Calculated properties

Compound, Space group, Case, Theory, Bulk modulus K [GPa], experiment
Ni4ZnAl3, Pmmm, -, r²SCAN, 174, -
CuBS2, No. 122, -, r²SCAN, 123, -
Ruddlesden-Popper BaLa2Fe2O7, -, -, r²SCAN, 159, -
NaMgF3, No. 221, -, r²SCAN+rVV10, 82, "NaMgF3 (perovskite, Pnma): bulk modulus 75.7 GPa (298 K, adiabatic, Voigt-Reuss-Hill average)"
Y6MgSi2Se14, P3, -, r²SCAN, 56, -
Ti2CuIn, No. 139, -, r²SCAN, 117, -
Y2Co2Al, No. 71, spin-unpolarized, r²SCAN, 98, -
ilmenite-type LiNbO3, No. 148, -, r²SCAN, 91, LiNbO3 (R3c): bulk modulus 112 GPa
Y2O2Se, No. 164, -, r²SCAN, 118, -
ErRuGa3, No. 221, -, r²SCAN, 125, -
In4Ge3O12, No. 2, -, r²SCAN+rVV10, 172, -
LaSiTe3, P21/c, -, r²SCAN+rVV10, 39, -
K2GeTe4, No. 14, -, r²SCAN+rVV10, 15, -
CaCo2B2, No. 139, -, r²SCAN, 112, -
YP5, No. 11, -, r²SCAN, 70, -
stannite Cu2ZnSiTe4, No. 121, -, r²SCAN, 57, -